{"formula": "aqueous complexation reaction Au(H2O)2⁺ + C3H3N2⁻ = Au(C3H4N2)(OH)⁰ + H2O", "case": "ligand, in any protonation state: pyrazole", "xc": "LC-ωPBE-D3(BJ)/SMD//B3LYP-D4 with no outer waters", "remark": "the same calculation in ωB97M-V/SMD missed its lab check; the method's mean absolute error on like measurements is 8.8 log units", "log stability constant (log₁₀ K) at 25 °C": 29.2}
{"formula": "complexation equilibrium Au(H2O)2⁺ + C2H3N3 = Au(C2H3N3)(H2O)⁺ + H2O in aqueous medium", "case": "ligand, in any protonation state: 1,2,4-triazole", "xc": "ωB97M-V/SMD//B3LYP-D4 with 12 explicit outer waters plus a DLPNO-CCSD(T) correction found without them", "remark": "the same calculation in ωB97M-V/SMD missed its lab check; the method's mean absolute error on like measurements is 2.3 log units", "log stability constant (log₁₀ K) at 25 °C": 9.6}
{"formula": "[In(H2O)6]³⁺(aq) + H2NSO3⁻(aq) ⇌ [In(H2NSO3)(H2O)5]²⁺(aq) + H2O", "case": "ligand, in any protonation state: sulfamate", "xc": "ωB97M-V/SMD//B3LYP-D4 with 12 explicit outer waters plus a DLPNO-CCSD(T) correction found without them", "remark": "the same calculation in ωB97M-V/SMD missed its lab check; the method's mean absolute error on like measurements is 2.3 log units", "log stability constant (log₁₀ K) at 25 °C": 0.2}
{"formula": "[Pb(H2O)6]²⁺ + C2H3O2⁻ = [Pb(C2H3O2)(H2O)3]⁺ + 3 H2O (aqueous)", "case": "ligand, in any protonation state: acetate", "xc": "PBE0-D3(BJ)/SMD//B3LYP-D4 with no outer waters", "remark": "the same calculation in ωB97M-V/SMD missed its lab check; the method's mean absolute error on like measurements is 8.8 log units", "log stability constant (log₁₀ K) at 25 °C": 9.9}
{"formula": "reaction [Co(H2O)6]²⁺ + C3H2O4²⁻ ⇌ [Co(C3H2O4)(H2O)4] + 2 H2O in aqueous solution", "case": "ligand, in any protonation state: malonate", "xc": "r2SCAN-D4/SMD//B3LYP-D4 with no outer waters", "remark": "the same calculation in ωB97M-V/SMD missed its lab check; the method's mean absolute error on like measurements is 8.8 log units", "log stability constant (log₁₀ K) at 25 °C": 13.6}
{"formula": "aqueous equilibrium [GeCl4] + Cl⁻ + H2O ⇌ [GeCl5(H2O)]⁻", "xc": "LC-ωPBE-D3(BJ)/SMD//B3LYP-D4 with no outer waters", "remark": "the same calculation in ωB97M-V/SMD missed its lab check; the method's mean absolute error on like measurements is 8.8 log units", "log stability constant (log₁₀ K) at 25 °C": -1.4}
{"formula": "[In(H2O)6]³⁺(aq) + C7H5N2⁻(aq) ⇌ [In(C7H6N2)(OH)(H2O)4]²⁺(aq) + H2O", "case": "ligand, in any protonation state: benzimidazole", "xc": "LC-ωPBE-D3(BJ)/SMD//B3LYP-D4 with no outer waters", "remark": "the same calculation in ωB97M-V/SMD missed its lab check; the method's mean absolute error on like measurements is 8.8 log units", "log stability constant (log₁₀ K) at 25 °C": 23.1}
{"formula": "displacement of 2 H2O from aqueous [Ru(H2O)6]³⁺ by one C2H3O3⁻ anion to form [Ru(C2H3O3)(H2O)4]²⁺", "case": "ligand, in any protonation state: glycolate", "xc": "LC-ωPBE-D3(BJ)/SMD//B3LYP-D4 with no outer waters", "remark": "the same calculation in ωB97M-V/SMD missed its lab check; the method's mean absolute error on like measurements is 8.8 log units", "log stability constant (log₁₀ K) at 25 °C": 14.3}
{"formula": "reaction [Pb(H2O)6]²⁺ + C2H6O7P2²⁻ ⇌ [Pb(C2H6O7P2)(H2O)3] + 3 H2O in aqueous solution", "case": "ligand, in any protonation state: 1-hydroxyethane-1,1-diphosphonate", "xc": "ωB97M-V/C-PCM//B3LYP-D4 with no outer waters", "remark": "the same calculation in ωB97M-V/SMD missed its lab check", "log stability constant (log₁₀ K) at 25 °C": 23.2}
{"formula": "reaction [Pt(H2O)4]²⁺ + C2H3O2⁻ ⇌ [Pt(C2H3O2)(H2O)3]⁺ + H2O in aqueous solution", "case": "ligand, in any protonation state: acetate", "xc": "ωB97M-V/SMD//B3LYP-D4 with no outer waters", "remark": "this method missed its lab check; the method's mean absolute error on like measurements is 8.1 log units", "log stability constant (log₁₀ K) at 25 °C": 15.4, "standard-state reaction Gibbs free energy (25 °C) [kJ/mol]": -87.8}
{"formula": "formation of [RuF5(H2O)]²⁻ from [RuF4(H2O)2]⁻ and F⁻ with loss of H2O in aqueous solution", "xc": "PBE0-D3(BJ)/SMD//B3LYP-D4 with 12 explicit outer waters", "remark": "the same calculation in ωB97M-V/SMD missed its lab check; the method's mean absolute error on like measurements is 2.2 log units", "log stability constant (log₁₀ K) at 25 °C": -5.2}
{"formula": "reaction [Zn(H2O)6]²⁺ + C3H2O4²⁻ ⇌ [Zn(C3H2O4)(H2O)4] + 2 H2O in aqueous solution", "case": "ligand, in any protonation state: malonate", "xc": "ωB97M-V/C-PCM//B3LYP-D4 with no outer waters", "remark": "the same calculation in ωB97M-V/SMD missed its lab check", "log stability constant (log₁₀ K) at 25 °C": 19.2}
{"formula": "complexation equilibrium Au(H2O)2⁺ + C2H8N2 = Au(C2H9N2)(OH)⁺ + H2O in aqueous medium", "case": "ligand, in any protonation state: ethylenediamine", "xc": "LC-ωPBE-D3(BJ)/SMD//B3LYP-D4 with no outer waters", "remark": "the same calculation in ωB97M-V/SMD missed its lab check; the method's mean absolute error on like measurements is 8.8 log units", "log stability constant (log₁₀ K) at 25 °C": 18.3}
{"formula": "the aqueous equilibrium [Co(H2O)6]²⁺ + Cl⁻ ⇌ [CoCl(H2O)5]⁺ + H2O", "xc": "r2SCAN-D4/SMD//B3LYP-D4 with no outer waters", "remark": "the same calculation in ωB97M-V/SMD missed its lab check; the method's mean absolute error on like measurements is 8.8 log units", "log stability constant (log₁₀ K) at 25 °C": 8.2}
{"formula": "displacement of 2 H2O from aqueous [Fe(H2O)6]³⁺ by one C5H7O2⁻ anion to form [Fe(C5H7O2)(H2O)4]²⁺", "case": "ligand, in any protonation state: acetylacetonate", "xc": "ωB97M-V/C-PCM//B3LYP-D4 with no outer waters", "remark": "the same calculation in ωB97M-V/SMD missed its lab check", "log stability constant (log₁₀ K) at 25 °C": 35.9}
{"formula": "reaction of [Ru(C3H4N2)(H2O)5]³⁺ with C3H4N2 in water to yield [Ru(C3H4N2)2(H2O)4]³⁺ and H2O", "case": "ligand, in any protonation state: pyrazole", "xc": "r2SCAN-D4/SMD//B3LYP-D4 with 12 explicit outer waters", "remark": "the same calculation in ωB97M-V/SMD missed its lab check; the method's mean absolute error on like measurements is 1.9 log units", "log stability constant (log₁₀ K) at 25 °C": 8.9}
{"formula": "stepwise complex formation equilibrium [VF3(H2O)3] + F⁻ ⇌ [VF4(H2O)2]⁻ + H2O in aqueous medium", "xc": "PBE0-D3(BJ)/SMD//B3LYP-D4 with 12 explicit outer waters", "remark": "the same calculation in ωB97M-V/SMD missed its lab check; the method's mean absolute error on like measurements is 2.2 log units", "log stability constant (log₁₀ K) at 25 °C": 1.5}
{"formula": "the aqueous equilibrium [Pb(H2O)6]²⁺ + NH2OH ⇌ [Pb(NH2OH)(H2O)5]²⁺ + H2O", "case": "ligand, in any protonation state: hydroxylamine", "xc": "LC-ωPBE-D3(BJ)/SMD//B3LYP-D4 with no outer waters", "remark": "the same calculation in ωB97M-V/SMD missed its lab check; the method's mean absolute error on like measurements is 8.8 log units", "log stability constant (log₁₀ K) at 25 °C": 1.0}
{"formula": "the aqueous equilibrium [Ag(S2O3)(H2O)]⁻ + S2O3²⁻ ⇌ [Ag(S2O3)2]³⁻ + H2O", "case": "ligand, in any protonation state: thiosulfate", "xc": "ωB97M-V/SMD//B3LYP-D4 with 12 explicit outer waters", "remark": "this method missed its lab check; the method's mean absolute error on like measurements is 1.8 log units", "log stability constant (log₁₀ K) at 25 °C": 7.9, "standard-state reaction Gibbs free energy (25 °C) [kJ/mol]": -45.2}
{"formula": "the aqueous equilibrium [ScF2(H2O)4]⁺ + F⁻ ⇌ [ScF3(H2O)3] + H2O", "xc": "r2SCAN-D4/SMD//B3LYP-D4 with no outer waters", "remark": "the same calculation in ωB97M-V/SMD missed its lab check; the method's mean absolute error on like measurements is 8.8 log units", "log stability constant (log₁₀ K) at 25 °C": 20.3}
{"formula": "reaction [Cu(H2O)6]²⁺ + C2H2O2S²⁻ ⇌ [Cu(C2H2O2S)(H2O)3] + 3 H2O in aqueous solution", "case": "ligand, in any protonation state: thioglycolate", "xc": "PBE0-D3(BJ)/SMD//B3LYP-D4 with 12 explicit outer waters", "remark": "the same calculation in ωB97M-V/SMD missed its lab check; the method's mean absolute error on like measurements is 2.2 log units", "log stability constant (log₁₀ K) at 25 °C": 17.6}
{"formula": "reaction [Zn(H2O)6]²⁺ + HO2⁻ ⇌ [Zn(HO2)(H2O)5]⁺ + H2O in aqueous solution", "case": "ligand, in any protonation state: peroxide", "xc": "ωB97M-V/SMD//B3LYP-D4 with no outer waters", "remark": "this method missed its lab check; the method's mean absolute error on like measurements is 8.1 log units", "log stability constant (log₁₀ K) at 25 °C": 9.6, "standard-state reaction Gibbs free energy (25 °C) [kJ/mol]": -54.9}
{"formula": "ligand exchange reaction [Co(NH3)(H2O)5]²⁺ + NH3 → [Co(NH3)2(H2O)4]²⁺ + H2O in water", "xc": "PBE0-D3(BJ)/SMD//B3LYP-D4 with 12 explicit outer waters", "remark": "the same calculation in ωB97M-V/SMD missed its lab check; the method's mean absolute error on like measurements is 2.2 log units", "log stability constant (log₁₀ K) at 25 °C": 3.9}
{"formula": "[In(H2O)6]³⁺(aq) + CO3²⁻(aq) ⇌ [In(HCO3)(OH)(H2O)4]⁺(aq) + H2O", "case": "ligand, in any protonation state: carbonate", "xc": "PBE0-D3(BJ)/SMD//B3LYP-D4 with 12 explicit outer waters", "remark": "the same calculation in ωB97M-V/SMD missed its lab check; the method's mean absolute error on like measurements is 2.2 log units", "log stability constant (log₁₀ K) at 25 °C": 12.9}
{"formula": "reaction [Cu(H2O)4]⁺ + C6H4N3⁻ ⇌ [Cu(C6H4N3)(H2O)] + 3 H2O in aqueous solution", "case": "ligand, in any protonation state: benzotriazole", "xc": "ωB97M-V/SMD//B3LYP-D4 with no outer waters", "remark": "this method missed its lab check; the method's mean absolute error on like measurements is 8.1 log units", "log stability constant (log₁₀ K) at 25 °C": 11.8, "standard-state reaction Gibbs free energy (25 °C) [kJ/mol]": -67.5}
{"formula": "ligand exchange reaction [Ni(H2O)6]²⁺ + C7H6N2 → [Ni(C7H6N2)(H2O)5]²⁺ + H2O in water", "case": "ligand, in any protonation state: benzimidazole", "xc": "ωB97M-V/SMD//B3LYP-D4 with 12 explicit outer waters", "remark": "this method missed its lab check; the method's mean absolute error on like measurements is 1.8 log units", "log stability constant (log₁₀ K) at 25 °C": 4.6, "standard-state reaction Gibbs free energy (25 °C) [kJ/mol]": -26.0}
{"formula": "aqueous equilibrium [Zn(H2O)6]²⁺ + C10H12N2O8⁴⁻ ⇌ [Zn(C10H12N2O8)]²⁻ + 6 H2O", "case": "ligand, in any protonation state: ethylenediaminetetraacetate", "xc": "PBE0-D3(BJ)/SMD//B3LYP-D4 with 12 explicit outer waters", "remark": "the same calculation in ωB97M-V/SMD missed its lab check; the method's mean absolute error on like measurements is 2.2 log units", "log stability constant (log₁₀ K) at 25 °C": 33.9}
{"formula": "aqueous ligand exchange [MnF(H2O)5]²⁺ + F⁻ → [MnF2(H2O)4]⁺ + H2O", "xc": "PBE0-D3(BJ)/SMD//B3LYP-D4 with 12 explicit outer waters", "remark": "the same calculation in ωB97M-V/SMD missed its lab check; the method's mean absolute error on like measurements is 2.2 log units", "log stability constant (log₁₀ K) at 25 °C": 5.2}
{"formula": "aqueous equilibrium [Fe(H2O)6]³⁺ + P2O7⁴⁻ ⇌ [Fe(HP2O7)(OH)(H2O)3]⁻ + 2 H2O", "case": "ligand, in any protonation state: pyrophosphate", "xc": "r2SCAN-D4/SMD//B3LYP-D4 with 12 explicit outer waters", "remark": "the same calculation in ωB97M-V/SMD missed its lab check; the method's mean absolute error on like measurements is 1.9 log units", "log stability constant (log₁₀ K) at 25 °C": 15.6}
{"formula": "BiF(H2O)7²⁺ + F⁻ = BiF2(H2O)5⁺ + 2 H2O (aqueous)", "xc": "ωB97M-V/SMD//B3LYP-D4 with 12 explicit outer waters", "remark": "this method missed its lab check; the method's mean absolute error on like measurements is 1.8 log units", "log stability constant (log₁₀ K) at 25 °C": 3.1, "standard-state reaction Gibbs free energy (25 °C) [kJ/mol]": -17.4}
{"formula": "the aqueous equilibrium [Cr(NH3)5(H2O)]³⁺ + NH3 ⇌ [Cr(NH3)6]³⁺ + H2O", "xc": "PBE0-D3(BJ)/SMD//B3LYP-D4 with 12 explicit outer waters", "remark": "the same calculation in ωB97M-V/SMD missed its lab check; the method's mean absolute error on like measurements is 2.2 log units", "log stability constant (log₁₀ K) at 25 °C": 2.4}
{"formula": "[TaF5(H2O)2](aq) + F⁻(aq) ⇌ [TaF6]⁻(aq) + 2 H2O", "xc": "ωB97M-V/C-PCM//B3LYP-D4 with no outer waters", "remark": "the same calculation in ωB97M-V/SMD missed its lab check", "log stability constant (log₁₀ K) at 25 °C": 33.2}